First-principles data

compound, symmetry, system, method, remark, result
tetragonal HfSiO4, #141, "N_O-P_Si, global-minimum configuration found for each charge state", HSE06, not checked against measurements, "relaxation volume of the defect with charge -2, electron chemical potential at the VBM 8.4 Å3; Ω_rel for q = -2 with EF at the conduction-band minimum 0.5 Å3; linear strain dependence of the formation energy under in-plane biaxial tension on (001), defect charge -2, Fermi level pinned at the valence band edge -49 meV/%; strain derivative of the defect formation energy for uniaxial stress along [100] (tensile strain positive), charge state -2, EF at the VBM, minimum over defect orientations -25 meV/%; max ∂E_form/∂ε for [100] uniaxial stress, tension positive, maximum taken over orientations, charge state q = -2, εF = VBM -22 meV/%"
aqueous [Fe(C2H4NO2)(OH)(H2O)3], -, "octahedral, quintet, ligand bound by 1 amine N and 1 carboxyl O; ligand, in any protonation state: glycinate", ωB97M-V/SMD//B3LYP-D4 with no outer waters, -, IAO net charge q(Fe) 1.38 e; glycinate group charge from IAO analysis -0.78 e; IAO group charge averaged over the water ligands 0.06 e; IAO fragment charge of the hydroxido ligand -0.79 e; highest IAO charge on any H atom 0.426 e; integrated spin density on Fe 3.76
2H-AlN, -, "Ge_Al-Ge_Al, charge +1, spin 1/2, about Cs symmetry, nucleus: Al with 4 N at 1.88 to 1.90 Å, 6.23 Å from the atom with the most spin, mean of 2 alike", PBEsol on HSE06 geometries, "this charge is never the stable one; rough, as it's sensitive to the k-mesh; the isotropic part lacks core polarization", ²⁷Al Fermi contact coupling A_iso 18.0 MHz; ²⁷Al anisotropic hyperfine constant b (A∥ = a + 2b) 0.23 MHz
amorphous LaAlO3 with one added Rh atom, -, "charge state 0, averaged over the lowest-energy site in each cell", HSE06 on r2SCAN geometries, not checked against measurements; a learned potential made the glass, solution energy relative to a free Rh atom -2.09 eV
Q³ α-cristobalite SiO2(101) surface (4.9 SiOH nm⁻²), -, "band of the O-C stretch of CH3 bonded to O (2 modes per cell) at the reacting site after the step O-H* + Si(nPr)(OMe)3 → O-Si(nPr)(OMe)2* + MeOH, lateral cell size 1.6 nm²", GGA-PBEsol, the product may have lower forms, average length of the bonds undergoing the stretching vibration 1.431 Å
"gallium zinc oxide (amorphous, 1 Ga per 1 Zn)", -, "O atom (bonded to 1 Ga and 2 Zn; 3.56 Å from the defect) at interstitial H (charge -1; as a hydroxyl; nearest metals Ga at 2.5 Å, Ga at 2.6 Å, Zn at 2.6 Å, Zn at 2.9 Å and Zn at 3.4 Å)", r²SCAN, such values missed their lab check; a learned potential made the glass; metals trap two of the electrons; includes a lasting rearrangement of the glass, C_Q (e²qQ/h) of ¹⁷O 5.12 MHz; quadrupolar asymmetry parameter ηQ 0.36
AlBrCl2/D0_23-ZrAl3(110) (Al-terminated), -, -, optB88-vdW//rev-vdW-DF2, the same calculation in rev-vdW-DF2 missed its lab check, "surface binding energy of the adsorbate, Eb (negative if bound) -2.25 eV; formation energy referenced to solid Al and gas-phase HBr, HCl and H2 -5.52 eV"
"Ru(0001) with 0.25 ML of O in hcp hollows, (2×2)", -, "band of the skeletal bend at CH bonded to two C and Ru (mixed with the antisymmetric Ru-C stretch of CH bonded to two C and Ru; 3 modes per cell) at the reacting site after the step RuCp2 → C10H9Ru* + H* (RuCp2 dissociates at a C-H bond of a ring), lateral cell size 1.0 nm²", rev-vdW-DF2, not checked against measurements; the product may have lower forms, IR intensity per cell from the dynamic dipole normal to the surface 0.3 km/mol
OsSi, Pm-3m, "free-standing 1.18 nm diameter [110] nanowire, 36 atoms per repeat, as Os18Si18", RPBE on rescaled r2SCAN geometries, this method missed its lab check on elements' work functions, WF 4.70 eV
splitting of surface-bound HCOOH into surface-bound HCOO and one hydrogen adatom on iridium (111) precovered with methylcyclopentadienyl at an areal density of 1.9 nm⁻², -, simulation cell of 1.61 nm² in the surface plane, harmonic transition-state theory on r2SCAN+rVV10//rev-vdW-DF2, the same calculation in rev-vdW-DF2 missed its lab check on clean surfaces' barriers, "log10 of the rate constant of the forward reaction in s⁻¹ at 200 °C 12.1; log10 of the rate constant of the forward reaction in s⁻¹ at 300 °C 12.2; log10 of the rate constant of the forward reaction in s⁻¹ at 400 °C 12.3; log₁₀(k_−1/s⁻¹), reverse step, per site with θ = 1 for each reacting adsorbate, T = 300 °C 5.5"
"β-Si3N4(0001) (NH2: 6.0 nm⁻², NH: 6.0 nm⁻²)", -, "band of the N-C stretch of CH3 bonded to N (mixed with the C-C stretch of CH3 bonded to C; the lower in wavenumber of 2 such; one mode per cell) at the reacting site before the step N-Hf(NH2)(NEtMe)2* + NH3 → N-Hf(NH2)2(NEtMe)* + HNEtMe (earlier: Hf(NEtMe)4 binds at N-H and loses NEtMe as HNEtMe, then NH3 replaces the grafted group's NEtMe with NH2, releasing HNEtMe), lateral cell size 1.5 nm²", rev-vdW-DF2, -, average length of the bonds undergoing the stretching vibration 1.455 Å
interstitial F in amorphous In-Ga oxide (In:Ga = 1:1), -, -, HSE06 (relaxed in HSE06), a learned potential made the glass; not checked against measurements; a lower hop is often missed; one hop doesn't show how mobile it is, "std. dev. over sites of the minimum single-hop F migration energy, charge state -1 0.26 eV"
oxidation of the Ga–P bond in the GaP cluster model Ga(OH)2(H2O)-PH2 by H2O2 in aqueous solution, -, multistep oxidation in 1 M etchant with 2 extra explicit solvent waters, B3LYP-D4/C-PCM, "this method missed its lab check; the metal has fewer neighbors than in many solids, so may react far more easily than its film; the metal may hold too few waters; ωB97M-V's barriers on metals are below measured ones", Gibbs free energy increase at 25 °C between the two points that define the ωB97M-V barrier 70.4 kJ mol⁻¹
amorphous In-Ga-Zn oxide (In:Ga:Zn = 3:2:1), -, "O atom (bonded to 2 In and 1 Ga; 3.00 Å from the defect) at an O vacancy (charge +2; the missing O was bonded to 2 In, 1 Ga and 1 Zn; nearest metals In at 2.5 Å, Zn at 2.5 Å, In at 2.6 Å, Ga at 3.1 Å and Ga at 3.1 Å)", HSE06 on r2SCAN geometries, such values missed their lab check; a learned potential made the glass, C_Q (e²qQ/h) of ¹⁷O 6.55 MHz
isolated Au adatom at a close-packed step edge of Ta(110), -, -, transition-state theory on PBEsol, the same calculation in r2SCAN+rVV10 missed its lab check on barriers, per-path rate constant for adatom hopping on the terrace at 25 °C 49000 s⁻¹; per-path rate constant for adatom hopping on the terrace at 100 °C 1.4e+06 s⁻¹; per-path rate constant for adatom hopping on the terrace at 250 °C 6.4e+07 s⁻¹; per-path rate constant for adatom hopping on the terrace at 400 °C 5.3e+08 s⁻¹
the aqueous cleavage of the Si-Si bond of Si(SiH3)F2-SiH3 (a cluster model of silicon) by HF2⁻, -, "no further explicit waters, etchant at 1 mol/L, associative path", LC-ωPBE-D3(BJ)/SMD//B3LYP-D4, this method missed its lab check; the change with temperature is unreliable; with so few waters the barrier may be far off, decadic logarithm of the Eyring–Polanyi rate per bond in s⁻¹ at 80 °C with etchant at 1 mol dm⁻³ 1.9
monoclinic ZrO2, #14, "point defect Cd_Zr, charge -1, spin 1/2, about C1 symmetry, nucleus: O with 3 Zr at 2.14 to 2.24 Å and 1 Cd at 2.34 Å, 2.68 Å from the atom with the most spin", r2SCAN on HSE06 geometries, this charge is never the stable one; in a test radical the isotropic part was over 25% off the all-electron value, ¹⁷O A_iso -5.39 MHz; ¹⁷O anisotropic hfi parameter (A∥ − a)/2 -6.07 MHz
bare (10-10) facet of hexagonal wurtzite ZnO, -, "surface O atom (bonded to H and 3 Zn; 0.1 Å below the adsorbate-free surface's top heavy atom) beside reacted acetylacetone (enol) (split into C5H7O2 (on Zn) and H (on O)), at a coverage of 0.75/nm²", r2SCAN+rVV10, other products may be lower, bond length d(O-H) 0.96 Å; shortest O–Zn bond length 2.02 Å; longest O–Zn bond 2.08 Å
β-ZrF4(100) with one added ZrF4 unit, -, "ligand transfer F* + SiCl4 → Cl* + SiFCl3, which hands Cl to the added Zr atom (originally bonded to 6 F; already with 1 Cl in place of as many F), 1.54 nm² cell", transition-state theory on RPBE//r2SCAN+rVV10, r2SCAN+rVV10 missed its lab check on barriers, log10 of the reaction rate per free site (s⁻¹) from the gas at 1 Torr and 150 °C -15.4; log10 of the reaction rate per free site (s⁻¹) from the gas at 1 Torr and 250 °C -12.4; log10 of the reaction rate per free site (s⁻¹) from the gas at 1 Torr and 350 °C -10.4
Al-terminated NiAl(100) with an adlayer of C2H5, -, simulation cell of 1.0 nm² in the surface plane, rev-vdW-DF2, "a forced packing, past saturation", Φ(θ = 10.0 nm⁻²) 4.14 eV; average net Bader charge on each adsorbate at 10.0 nm^-2 -0.70 e; Φ(θ = 12.1 nm⁻²) 3.90 eV; average net Bader charge on each adsorbate at 12.1 nm^-2 -0.73 e
oxidation reaction of SiH3-GeH3 (cluster representation of SiGe) at its Si–Ge bond with the aqueous H2O2/F⁻ system, -, "3 additional explicit water molecules, 1 M preassociated etchant, stepwise oxidation", ωB97M-V/SMD//B3LYP-D4, this method missed its lab check, "Gibbs energy change ΔG for forming the prereaction complex from the separated reactants at 25 °C 24.3 kJ mol⁻¹; Gibbs free energy of the first transition state (Si-O bond formation and 2 H transfers) relative to the separated reactants at 25 °C 76.2 kJ mol⁻¹; Gibbs energy of the addition intermediate at 25 °C measured from the isolated reactants 70.4 kJ mol⁻¹; G(TS2) − G(separated reactants) at 25 °C (TS2: Ge–O formation, Si–Ge and O–O cleavage, H transfer) 103.0 kJ mol⁻¹; relative Gibbs energy of the post-reaction complex (25 °C, separated reactants as zero) -401.3 kJ mol⁻¹"
O vacancy in the vicinity of the a-HfO2/a-La2O3 interface, -, "5.7 Å from interface 1 in a-La2O3, coordinated by 4 La", TASK, one site in one model; includes a wider rearrangement of the stack; not converged with the cell's size; the same calculation in HSE06 missed its lab check, U_eff (q = -1) 0.48 eV
a 2-atom Bi cluster on monolayer MoTe2, -, "lowest form found, unreacted with the surface", rev-vdW-DF2, the same calculation in r2SCAN+rVV10 missed its lab check, "energy gain per atom on clustering of isolated adatoms (positive if clustering is favorable) 1.23 eV; E_(N−1) + E1 − EN (adsorbed clusters and isolated adatom) 2.47 eV; average binding energy per atom of the supported cluster, free-atom reference (positive = bound) 1.70 eV"
rocksalt-structured GaN with 4.17% of its cation sites taken by Sr and 4.17% by Ti, -, "fully relaxed, single Ga44Sr2Ti2N48 SQS", r²SCAN, not checked against measurements, lattice constant a 4.277 Å